Computed values

BiFeO(AsO4) (space group P-1) by r2SCAN+U => E_f -1.5 eV atom⁻¹
Rb3(B12H12)Cl (space group R-3m) by r2SCAN meta-GGA => E_f -0.5 eV atom⁻¹
La5InGa4 (space group P4/mmm) by r2SCAN meta-GGA => E_f -0.6 eV atom⁻¹
GaAlSb2 (space group I-42d) by r2SCAN+rVV10 => E_f -0.2 eV atom⁻¹